Computed values

Crystal, Case, Functional, Remark, Result
low-density non-crystalline InGaZnO₄ (mass density 5.53 g/cm³), "O atom (bonded to 2 In and 1 Ga; 3.13 Å from the defect) at an O vacancy holding two H (charge +2; as one H on metal and a hydroxyl; the missing O was bonded to 2 In and 2 Zn; nearest metals In at 1.9 Å, In at 2.1 Å, Zn at 2.4 Å, Zn at 3.1 Å and Ga at 3.6 Å)", r2SCAN, such values missed their lab check; a learned potential made the glass, ¹⁷O quadrupolar coupling constant C_Q 5.32 MHz; quadrupole asymmetry parameter η 0.40
non-crystalline In-Zn oxide of metal composition In:Zn = 1:1, "O atom (bonded to 1 In and 3 Zn at 1.95 to 2.42 Å), defect-free, quenched sample 4", LAK on r²SCAN geometries, "such values missed their lab check; a learned potential made the glass; the sign means little, as η is near 1", ¹⁷O quadrupolar coupling constant C_Q 3.67 MHz